Relaxed structures from a DFT study of the gas-phase ligand exchange GeH4 + Al(CH3)2Cl → GeH3Cl + AlH(CH3)2

They can include metastable forms and fragments. Learned potentials proposed many of the starting structures.

The products' complex (1 Al, 2 C, 1 Cl, 1 Ge and 10 H atoms, singlet), relaxed in ωB97X-D3(BJ):
15
pbc="F F F"
Ge -1.014 -2.295 1.19
H 0.213 -3.162 0.947
H -1.887 -2.041 -0.031
H -1.822 -2.741 2.414
H 0.599 -1.225 -0.936
Al 0.462 0.322 -0.513
C 2.093 1.319 -0.093
H 2.832 0.707 0.451
H 2.586 1.673 -1.016
H 1.884 2.214 0.518
C -1.17 1.242 -1.09
H -2.069 0.608 -1.008
H -1.355 2.159 -0.505
H -1.094 1.548 -2.149
Cl -0.257 -0.327 1.82
